Calculated properties

r²SCAN on HSE06 geometries predicts that the O–Mg complex (OC–MgSi) in 4H-SiC (4H polytype, charge +1, spin 1/2, on the hexagonal site of C and the quasi-cubic site of Si, about C1 symmetry, nucleus: C with 4 Si at 1.88 to 1.90 Å, 2.89 Å from the atom with the most spin, the lower in isotropic coupling's size of 2 such) (remark: in a test radical the isotropic part was over 25% off the all-electron value) has an A_iso(¹³C) of 15.7 MHz and a ¹³C anisotropic hyperfine parameter b (A∥ = a + 2b) of 6.68 MHz.